Computed values

Q: What does r2SCAN+rVV10 give for the reaction SnCl2(g) → SnCl2* (addition to dangling bonds; the Sn atom bridges the two sites) at the two atoms of one dimer (bare Ge and bare Ge) on otherwise passivated Si(001)-(2×1):Cl surface (2.36 nm² surface cell) (remark: its k-points omit Γ, so the gap may be too wide)?
A: The slab HOMO energy vs. vacuum before reaction is -6.19 eV and the pre-reaction slab LUMO (vs. vacuum) is -4.97 eV.

Q: What does r2SCAN+rVV10 give for the etch step (*N)SiF3 + H2O(g) → *NH + SiF3(OH)(g) (H2O breaking the last Si-N back bond; once the site has reacted with 2 HF) on a-Si3N4 with 4.3 NH2/nm² and 4.3 NH/nm² (scission of the 1.67 Å bond at the Si with starting bonds Si-F 1.58, 1.58, 1.58 Å and Si-N 1.67 Å, in-plane cell area 1.16 nm²) (remark: its edge-sharing tetrahedra may be unusually reactive; one patch of a glass that a learned potential made; one site of one small amorphous model; the surface is metastable, as it has a lower form)?
A: The vacuum-referenced energy of the slab's highest occupied state after reaction and desorption of any volatile product is -4.45 eV, the lowest unoccupied energy level of the slab relative to vacuum after the reaction step and removal of any gaseous product is -0.76 eV and the shift in the out-of-plane dipole per cell relative to the pre-step surface (positive toward vacuum, after reaction and loss of any volatile product) is 0.44 e Å.

Q: What does r2SCAN+rVV10 give for the etch step H2O2(g) → H2O (near the surface, with no covalent bond to it) + O (on the site's own Si and its neighbour H), with the surface's Si-H (the named bond) parted (the first reaction of H2O2 near the Si-H end group's bond of (*Si)(*SiH)2SiH) on H-covered Si(110) with one adatom bound to each topmost Si (1.25 nm² supercell) (remark: its k-points omit Γ, so the gap may be too wide)?
A: The slab HOMO energy vs. vacuum before the reaction step is -5.31 eV and the E_LUMO (slab, before reaction, vs. vacuum) is -3.23 eV.

Task: estimate the r2SCAN+rVV10 result for the reaction Zn-O-H* + GaMe3 → Zn-O-GaMe2* + CH4 (next cycle's ligand exchange; following O-H* + ZnMe2 → O-ZnMe* + CH4 and then O-ZnMe* + H2O → O-Zn(OH)* + CH4; the grafted Zn is bonded to one O and one OH of the surface) on (101) face of α-cristobalite (SiO2) bearing 4.9 single silanols (≡Si–OH) per square nanometre (1.63 nm² surface cell).
Answer: vacuum-referenced highest occupied level of the reacted slab once any volatile product has desorbed -6.51 eV, slab LUMO energy relative to vacuum after the reaction step (any gaseous product removed) -1.69 eV and difference in surface-normal dipole per cell, reacted surface without any gaseous product minus the step's starting surface (positive towards the vacuum) 0.13 e Å

Q: What does r2SCAN+rVV10 give for the etch step (*Ge)(*GeH)2Ge• + CF3I(g) → (*Ge)(*GeH)2GeI + CF3(g) (the dangling bond taking I from CF3I) on H-covered Ge(110) with one adatom bound to each topmost Ge (1.36 nm² supercell) (remark: its k-points omit Γ, so the gap may be too wide)?
A: The slab HOMO energy vs. vacuum before the reaction step is -4.87 eV, the E_LUMO (slab, before reaction, vs. vacuum) is -4.05 eV, the vacuum-referenced energy of the slab's highest occupied state after reaction and desorption of any volatile product is -5.19 eV and the lowest unoccupied energy level of the slab relative to vacuum after the reaction step and removal of any gaseous product is -3.13 eV.